Task: estimate the rev-vdW-DF2 result for an ordered monolayer of the aminosilane C22H49NSi (O-H* + R-SiMe2(NMe2) → O-SiMe2R* + HNMe2, R = octadecyl) on α-cristobalite SiO2(101) (4.9 single silanols/nm²) (Γ = 2.45 molecules nm⁻², 2/cell) (remark: this kind of calculation missed its lab check).
Answer: d_SAM (top uncoated-surface atom to top adsorbate atom, excl. H) 12.3 Å

Q: What does r2SCAN with HSE06 band edges give for P on the O site (PO) in bixbyite In2O3 (space group Ia-3, cubic) (dopant-favourable growth limit, (Δμ_P, Δμ_O) = (-1.35, -3.07) eV with respect to the elements) (remark: an unsure finite-size correction; not checked against measurements)?
A: The defect formation energy at the valence band maximum (q = +5) is -6.90 eV, the defect formation energy at the valence band maximum (q = +4) is -4.89 eV and the defect formation energy at the valence band maximum (q = +3) is -3.17 eV.